Simulation summary

According to r²SCAN, thallium-site cadmium (Cd_Tl) in Cs2 Se4 Tl1 V1 (I-42m, tetragonal) (substitution level 1/4) has a net spin magnetic moment per cell of 1 Bohr magnetons and a max. atomic spin moment ms of 0.602 Bohr magnetons. At the HSE level, mercury-site niobium (Nb_Hg) in stannite Cu2HgSiTe4 (substitution level 1/5) (remark: doubtful: a missing or small moment may come from starting with too little spin, or none) shows a net spin magnetic moment per cell of 1 Bohr magnetons and a max. atomic spin moment ms of 1.336 Bohr magnetons. At the r²SCAN level, the neutral fluorine vacancy (V_F) (3-fold site) in Ba2 Cu1 F6 (Cmce, orthorhombic) (supercell of 36 atoms) shows a net spin magnetic moment per cell of 3 Bohr magnetons and a max. atomic spin moment ms of 0.695 Bohr magnetons. According to PBEsol+D3, the neutral gallium vacancy (V_Ga) (site 7 of 8) in a sheet of ordered GaTe0.5Se0.25S0.25 (supercell of 32 atoms) (remark: doubtful) has a net spin magnetic moment per cell of 0.333 Bohr magnetons and a max. atomic spin moment ms of 0.125 Bohr magnetons.